DFT results

compound  space group  system  theory  remark  result  measured
orthorhombic Mo₃Nb₂  Fmmm, no. 69  -  r2SCAN+SOC  -  density of states within about 0.4 eV of the Fermi level 0.539 states/eV per atom  -
tetragonal Cu₂PdZn  P4/mmm, no. 123  -  r2SCAN+SOC  -  density of states within about 0.4 eV of the Fermi level 0.226 states/eV per atom  -
monoclinic Al₅NP₃Sb  Cm, no. 8  -  DFT (r2SCAN)  -  density of states within about 0.4 eV of the Fermi level 0.062 states/eV per atom; highest zone-centre vibration of the computed cell 662.2 cm⁻¹  -
orthorhombic CoNb  Pmma, no. 51  -  DFT (r2SCAN)  -  density of states within about 0.4 eV of the Fermi level 1.005 states/eV per atom; highest zone-centre vibration of the computed cell 242.3 cm⁻¹  -
rhombohedral Ni₃CoScMg  R3m, no. 160  -  DFT (PBEsol)  -  density of states within about 0.4 eV of the Fermi level 1.051 states/eV per atom; spin polarisation near the Fermi level -26.72 %; shear modulus (Hill average) 75.47 GPa; Young's modulus (Hill average) 193.7 GPa; highest zone-centre vibration of the computed cell 353.6 cm⁻¹; largest spin moment on one atom 0.696 μB  -
orthorhombic RhIrRuW  F222, no. 22  -  DFT (LDA)  -  density of states within about 0.4 eV of the Fermi level 0.807 states/eV per atom  -
La3Y3Al2C2  Fmmm  -  DFT (r2SCAN)  -  density of states within about 0.4 eV of the Fermi level 0.526 states/eV per atom  -
trigonal NiIr₂  P3̄m1, no. 164  -  DFT (PBEsol)  -  density of states within about 0.4 eV of the Fermi level 1.309 states/eV per atom; spin polarisation near the Fermi level -2.23 %; largest spin moment on one atom 0.069 μB  -
antiperovskite InSc₃N  -  -  DFT (LDA)  -  density of states within about 0.4 eV of the Fermi level 0.444 states/eV per atom  -
MgRuO4F  C2/m  -  DFT (r2SCAN)  -  density of states within about 0.4 eV of the Fermi level 0.342 states/eV per atom; spin polarisation near the Fermi level 82.48 %; largest spin moment on one atom 0.438 μB  -
rhombohedral Pd₃Fe  R3̄m, no. 166  -  DFT (PBEsol)  -  density of states within about 0.4 eV of the Fermi level 1.029 states/eV per atom; spin polarisation near the Fermi level -52.38 %; largest spin moment on one atom 3.305 μB  Pd3Fe (ordered, Pm-3m): ordered moment 3.1 μB (for Fe)
orthorhombic In₃Zn₃PtPd₂Zr₃  Imm2, no. 44  -  DFT (r2SCAN)  -  density of states within about 0.4 eV of the Fermi level 0.347 states/eV per atom; highest zone-centre vibration of the computed cell 203.3 cm⁻¹; energy of mixing from ZrPtZnIn and ZrPdZnIn in the F-43m structure -1.787 meV/atom  -
tetragonal VLaNaO₄  P4/nmm, no. 129  uniaxial strain ∥ [001]: -1.5%  DFT (PBEsol)  not the ground state  density of states within about 0.4 eV of the Fermi level 0.464 states/eV per atom; spin polarisation near the Fermi level 66.22 %; largest spin moment on one atom 0.553 μB; energy relative to the unstrained cell 0.743 meV/atom; uniaxial stress, positive in tension -1.325 GPa  -
monoclinic CaGe₂As₂  C2/m, no. 12  -  optB88-vdW  -  density of states within about 0.4 eV of the Fermi level 0.090 states/eV per atom  -
monoclinic RhHf  P2₁/m, no. 11  -  optB88-vdW  -  density of states within about 0.4 eV of the Fermi level 0.627 states/eV per atom  -
K2N2Cl  C2/m  -  DFT (r2SCAN)  -  density of states within about 0.4 eV of the Fermi level 0.486 states/eV per atom  -
orthorhombic Al₃Zn₃Cu₃Ni₂Co  Cmm2, no. 35  -  hybrid DFT (HSE06)  -  density of states within about 0.4 eV of the Fermi level 0.325 states/eV per atom; energy of mixing from NiCuZnAl and CoCuZnAl in the P4mm structure 57.85 meV/atom  -
trigonal Rh₉NbTa₂  P3̄m1, no. 164  -  r2SCAN+rVV10  -  density of states within about 0.4 eV of the Fermi level 0.544 states/eV per atom  -
trigonal Bi₂AgNi  P3̄m1, no. 164  -  r2SCAN+rVV10  -  density of states within about 0.4 eV of the Fermi level 0.385 states/eV per atom  -
monoclinic AgCo₂Zr₂  C2/m, no. 12  -  DFT (LDA)  -  density of states within about 0.4 eV of the Fermi level 0.891 states/eV per atom; spin polarisation near the Fermi level -3.76 %; largest spin moment on one atom 0.429 μB  -
tetragonal TiSe  P4/mmm, no. 123  -  v2-sregTM  -  density of states within about 0.4 eV of the Fermi level 0.604 states/eV per atom  -
monoclinic FeCuS₂  C2, no. 5  -  mBEEF  -  density of states within about 0.4 eV of the Fermi level 0.740 states/eV per atom  -
Sc3Co6CdIn2  C2/m  -  HISS+SOC  -  density of states within about 0.4 eV of the Fermi level 0.303 states/eV per atom  -
Ta3NbHf2C6  P3m1  -  DFT (LDA)  -  density of states within about 0.4 eV of the Fermi level 0.291 states/eV per atom  -
Ti3MoCuNi  I4/mmm  -  AM05  -  density of states within about 0.4 eV of the Fermi level 1.128 states/eV per atom  -
tetragonal Cu₂ZrSc₃  P4/mmm, no. 123  -  DFT (PBEsol)  -  density of states within about 0.4 eV of the Fermi level 0.989 states/eV per atom; highest zone-centre vibration of the computed cell 243.3 cm⁻¹  -
orthorhombic Ta₆CN₅  Amm2, no. 38  -  optB88-vdW  -  density of states within about 0.4 eV of the Fermi level 0.129 states/eV per atom  -
monoclinic InPd₂F₈  C2/m, no. 12  -  vdW-DF-cx  -  density of states within about 0.4 eV of the Fermi level 0.235 states/eV per atom  -
L12 Ni3Ge  Pm-3m  -  hybrid DFT (HSE06)  -  density of states within about 0.4 eV of the Fermi level 0.435 states/eV per atom  -
TiTa2W  C2  -  DFT (LDA)  -  density of states within about 0.4 eV of the Fermi level 1.116 states/eV per atom  -
LaTi2Rh2  Fmmm  -  hybrid DFT (HSE06)  -  density of states within about 0.4 eV of the Fermi level 0.729 states/eV per atom  -
cubic Al₄P₃N  Pm3̄m, no. 221  -  DFT (PBEsol)  -  density of states within about 0.4 eV of the Fermi level 0.259 states/eV per atom; shear modulus (Hill average) 72.57 GPa; Young's modulus (Hill average) 182.2 GPa; highest zone-centre vibration of the computed cell 411.7 cm⁻¹; Poisson's ratio (Hill average) 0.256; longitudinal speed of sound in a polycrystal 8.403 km/s  -